| Crystal | Space group | Method | Remark | Result |
|---|---|---|---|---|
| BaSr4N2Te2 | C2/m | MACE-MPA-0 (machine-learned potential) | - | G_VRH 12.44 GPa; aggregate Young's modulus Y (VRH) 31.82 GPa; isotropic Poisson ratio (VRH) 0.279; aggregate compressional wave velocity VP 3.066 km s⁻¹; aggregate shear-wave velocity VS 1.697 km s⁻¹; Debye temperature ΘD from the average sound velocity 175.6 K |
| In2Al4P3Sb3 | P3m1 | MACE-MPA-0 (machine-learned potential) | - | G_VRH 23.26 GPa; aggregate Young's modulus Y (VRH) 61.90 GPa; single-crystal elastic constant C11 96.58 GPa; single-crystal elastic constant C12 43.14 GPa; single-crystal elastic constant C13 40.53 GPa; single-crystal elastic constant C33 106.8 GPa |
| Al4PAs3 | P-4m2 | GFN1-xTB (tight binding) | - | G_VRH 30.16 GPa; aggregate Young's modulus Y (VRH) 78.94 GPa; single-crystal elastic constant C11 116.8 GPa; single-crystal elastic constant C12 33.45 GPa; single-crystal elastic constant C13 56.06 GPa; single-crystal elastic constant C33 94.98 GPa |
| ordered Mg0.5Zn0.5O | I41/amd, No. 141 | DFT-PBEsol | - | G_VRH 94.21 GPa; aggregate Young's modulus Y (VRH) 239.4 GPa; single-crystal elastic constant C11 275.6 GPa; single-crystal elastic constant C12 119.4 GPa; single-crystal elastic constant C13 128.0 GPa |
| BaSrSi | F-43m, No. 216 | vdW-DF2 | - | G_VRH 11.94 GPa; aggregate Young's modulus Y (VRH) 30.68 GPa; single-crystal elastic constant C11 52.29 GPa; single-crystal elastic constant C12 9.38 GPa; single-crystal elastic constant C44 7.90 GPa |
| MgY3N | Pm-3m, No. 221 | MACE-MPA-0 (machine-learned potential) | - | G_VRH 42.23 GPa; aggregate Young's modulus Y (VRH) 105.8 GPa; single-crystal elastic constant C11 110.2 GPa; single-crystal elastic constant C12 51.46 GPa; single-crystal elastic constant C44 53.89 GPa; isotropic Poisson ratio (VRH) 0.252 |
| Cs2TeSOF4 | Cm, No. 8 | DFT-PBEsol | - | G_VRH 4.99 GPa; aggregate Young's modulus Y (VRH) 13.56 GPa; isotropic Poisson ratio (VRH) 0.358; aggregate compressional wave velocity VP 2.299 km s⁻¹; aggregate shear-wave velocity VS 1.081 km s⁻¹ |
| CsCuC2 | P4/mmm, No. 123 | SevenNet-l3i5 (machine-learned potential) | - | G_VRH 16.43 GPa; aggregate Young's modulus Y (VRH) 41.79 GPa; single-crystal elastic constant C11 35.38 GPa; single-crystal elastic constant C12 16.89 GPa; single-crystal elastic constant C13 -1.26 GPa; single-crystal elastic constant C33 239.5 GPa |
| In2Al2AsSb3 | P3m1 | DFT-PBEsol | - | G_VRH 24.35 GPa; aggregate Young's modulus Y (VRH) 62.95 GPa; single-crystal elastic constant C11 85.60 GPa; single-crystal elastic constant C12 37.39 GPa; single-crystal elastic constant C13 26.79 GPa; single-crystal elastic constant C33 102.8 GPa |
| CdZn3O4 | P-4m2 | MACE-MPA-0 (machine-learned potential) | - | G_VRH 32.34 GPa; aggregate Young's modulus Y (VRH) 88.68 GPa; single-crystal elastic constant C11 176.4 GPa; single-crystal elastic constant C12 63.80 GPa; single-crystal elastic constant C13 103.2 GPa; single-crystal elastic constant C33 139.5 GPa |
| CaAl2Te2Se2 | Pnc2, No. 30 | MACE-MPA-0+D3(BJ) (machine-learned potential) | - | G_VRH 17.74 GPa; aggregate Young's modulus Y (VRH) 44.65 GPa; isotropic Poisson ratio (VRH) 0.259; aggregate compressional wave velocity VP 3.547 km s⁻¹; aggregate shear-wave velocity VS 2.024 km s⁻¹; Debye temperature ΘD from the average sound velocity 221.1 K |
| InGa2B2P5 | R3m, No. 160 | DFT-PBEsol | - | G_VRH 53.07 GPa; aggregate Young's modulus Y (VRH) 134.1 GPa; single-crystal elastic constant C11 150.0 GPa; single-crystal elastic constant C12 56.82 GPa; single-crystal elastic constant C13 52.63 GPa; single-crystal elastic constant C33 240.4 GPa |
| In2SSe2 | Cm, No. 8 | SevenNet-0 (machine-learned potential) | - | G_VRH 10.23 GPa; aggregate Young's modulus Y (VRH) 25.34 GPa; isotropic Poisson ratio (VRH) 0.239; aggregate compressional wave velocity VP 2.550 km s⁻¹; aggregate shear-wave velocity VS 1.493 km s⁻¹; Debye temperature ΘD from the average sound velocity 157.9 K |
| CoNi2Cu3Zn3Al3 | Cmm2 | SevenNet-0 (machine-learned potential) | - | G_VRH 25.28 GPa; aggregate Young's modulus Y (VRH) 70.86 GPa; highest phonon frequency at q = 0 for the cell used in the calculation 314.3 cm-1; energy of mixing ΔE_mix (reference states: NiCuZnAl and CoCuZnAl, both in space group P4mm) 3.558 meV/atom; isotropic Poisson ratio (VRH) 0.402; aggregate compressional wave velocity VP 4.675 km s⁻¹ |
| half-Heusler NbFeBi | - | PET-OMat-S+D3(BJ) (machine-learned potential) | - | G_VRH 69.77 GPa; aggregate Young's modulus Y (VRH) 181.7 GPa; single-crystal elastic constant C11 303.6 GPa; single-crystal elastic constant C12 78.01 GPa; single-crystal elastic constant C44 50.07 GPa; isotropic Poisson ratio (VRH) 0.302 |
| Mn2CoAl3 | P4/mmm | MACE-MPA-0 (machine-learned potential) | - | G_VRH 83.78 GPa; aggregate Young's modulus Y (VRH) 209.1 GPa; single-crystal elastic constant C11 255.9 GPa; single-crystal elastic constant C12 71.77 GPa; single-crystal elastic constant C13 112.2 GPa; single-crystal elastic constant C33 158.2 GPa |
| BaMgC2O6 | R-3, No. 148 | DFT-PBEsol | - | G_VRH 31.52 GPa; aggregate Young's modulus Y (VRH) 82.83 GPa; single-crystal elastic constant C11 186.2 GPa; single-crystal elastic constant C12 66.75 GPa; single-crystal elastic constant C13 45.86 GPa |
| CuAu2AsSe4 | I-42m | MACE-MPA-0 (machine-learned potential) | - | G_VRH 5.34 GPa; aggregate Young's modulus Y (VRH) 15.49 GPa; single-crystal elastic constant C11 52.07 GPa; single-crystal elastic constant C12 47.66 GPa; single-crystal elastic constant C13 51.41 GPa; single-crystal elastic constant C33 70.72 GPa |
| Ga4NPSbAs | I-4, No. 82 | DFT-PBEsol | - | G_VRH 49.33 GPa; aggregate Young's modulus Y (VRH) 124.1 GPa; single-crystal elastic constant C11 132.7 GPa; single-crystal elastic constant C12 61.18 GPa; single-crystal elastic constant C13 64.56 GPa |
| TiNbSi4 | F222, No. 22 | PET-OMat-S (machine-learned potential) | - | G_VRH 116.1 GPa; aggregate Young's modulus Y (VRH) 279.4 GPa; isotropic Poisson ratio (VRH) 0.203; aggregate compressional wave velocity VP 8.029 km s⁻¹; aggregate shear-wave velocity VS 4.902 km s⁻¹; Debye temperature ΘD from the average sound velocity 661.0 K |
| NaKS | F-43m, No. 216 | DFT-PBEsol | - | G_VRH 8.47 GPa; aggregate Young's modulus Y (VRH) 22.70 GPa; single-crystal elastic constant C11 43.29 GPa; single-crystal elastic constant C12 13.68 GPa; single-crystal elastic constant C44 5.73 GPa |
| ordered Sr0.75Ca0.25AuAs | C2/m, No. 12 | DFT-PBEsol | - | G_VRH 34.54 GPa; aggregate Young's modulus Y (VRH) 88.00 GPa; highest phonon frequency at q = 0 for the cell used in the calculation 204.5 cm-1; isotropic Poisson ratio (VRH) 0.274; aggregate compressional wave velocity VP 3.680 km s⁻¹; aggregate shear-wave velocity VS 2.053 km s⁻¹ |
| ZrNb2C | Cmmm, No. 65 | PET-OMat-S (machine-learned potential) | doubtful: the cell is unstable against strain in DFT | G_VRH 48.85 GPa; aggregate Young's modulus Y (VRH) 133.5 GPa; isotropic Poisson ratio (VRH) 0.366; aggregate compressional wave velocity VP 5.648 km s⁻¹; aggregate shear-wave velocity VS 2.594 km s⁻¹; Debye temperature ΘD from the average sound velocity 341.6 K |
| Y4Ga2O | I4/mmm | MACE-MPA-0 (machine-learned potential) | - | G_VRH 37.39 GPa; aggregate Young's modulus Y (VRH) 95.36 GPa; single-crystal elastic constant C11 139.4 GPa; single-crystal elastic constant C12 47.96 GPa; single-crystal elastic constant C13 45.74 GPa; single-crystal elastic constant C33 91.95 GPa |